compound; symmetry; system; theory; remark; result; experimental value
CuSc₁₅O₁₆(SeO₃)₈; P1; -; r2SCAN meta-GGA; -; E_f -2.61 eV/atom; -
BaCaCuGaO₃Se; P4/nmm; -; HSE06+D3; -; total magnetic moment per atom 0.00 μB per atom; -
Y₂GeTe₄; R3̄m; element: Te; r²SCAN+rVV10; -; energy to create one tellurium vacancy on a crystal facet 3.63 eV; -
NiSeO₄ (nickel(II) selenate); Cmcm; -; r²SCAN+rVV10; -; total magnetic moment per atom 0.00 μB per atom; -
GeAs2O7; R-3c; -; r²SCAN+rVV10; -; "ρ 4.15 g/cm³; energy above the lowest-energy combination of other phases 19 meV/atom; atomization energy per atom 4.45 eV/atom"; -
Be₄ScTe₆; P3̄m1; -; r2SCAN meta-GGA; -; mean atomic volume 24.8 Å³ per atom; -
Sr₂InSb₂F; P4₂/mcm; -; HSE06 hybrid DFT; -; "computed smallest direct gap 1.46 eV; computed SOC-corrected band gap 1.16 eV"; -
W₃Al; P4/nmm; -; DFT (PBEsol); -; compression modulus 248 GPa; -
ScInHfO₅; Pnma; -; HSE06 hybrid DFT; -; computed bandgap energy 4.01 eV; -
Ni12Zn3Si; Im-3m; -; r2SCAN meta-GGA; -; "rigidity modulus 85 GPa; elastic modulus 224 GPa"; -
L12 HfAl3; Pm-3m; -; DFT (PBEsol); -; "rigidity modulus 68 GPa; elastic modulus 169 GPa"; -
Ac₂Pd₂O₇; Fd3̄m; -; HSE06 hybrid DFT; -; "computed smallest direct gap 2.19 eV; computed SOC-corrected band gap 1.76 eV"; -
MoSi₇Se₈S₇F(100) surface; P1; -; r²SCAN+rVV10; -; surface energy 0.11 J/m^2; -
MnRh2GaAl3; R3m; -; r2SCAN meta-GGA; -; "ρ 6.61 g/cm³; energy above the lowest-energy combination of other phases 26 meV/atom; atomization energy per atom 4.71 eV/atom; density of states at the Fermi level 0.27 per eV per atom"; -
Sc₅Hg₂B₈; R3̄m; -; r2SCAN meta-GGA; -; E_f -0.76 eV/atom; -
WN₂ (tungsten dinitride); Fd3̄m; -; r2SCAN meta-GGA; -; "ρ 4.57 g/cm³; atomization energy per atom 6.14 eV/atom"; WN2 (phase not stated): density = 7.7 g/cm³ (298 K)
GeO₂ (germanium(IV) oxide); I4/m; Agᵢ defect; r2SCAN meta-GGA; may include the filling of a band; binding energy of a single interstitial Ag atom -1.65 eV; -
KRh₂O₄(010) surface; Pmmn; -; RPBE; -; oxygen adsorption energy calculated with the RPBE functional 3.13 eV; -
InGaN₂; P4̄m2; -; the study of doping limits (r²SCAN, against HSE06's band edges); -; upper limit of the Fermi level under n-type doping, measured down from the CBM -2.36 eV; -
LaBiO2Se; I41/amd; (116) surface; r2SCAN meta-GGA; -; ionization potential 4.94 eV; -
BaY₂Sc₂₉S₃₂; P4/mmm; -; r2SCAN meta-GGA; -; E_f -2.09 eV/atom; -
double perovskite Ba₂CaTeO₆; -; -; r2SCAN meta-GGA; -; "ρ 6.01 g/cm³; energy above the lowest-energy combination of other phases -93 meV/atom; atomization energy per atom 5.18 eV/atom"; density = 6.04 g/cm³ (perovskite-type, X-ray density)
Hg2Cd3O4(OH)Cl; C2/m; (001) surface; band alignment in G0W0 (on r²SCAN's bands); -; "E_vac − E_VBM at the G0W0 level 9.21 eV; EA (G0W0, most stable surface) 6.55 eV"; -
Ge31As12; R32; -; r2SCAN meta-GGA; -; computed bandgap energy 1.23 eV; -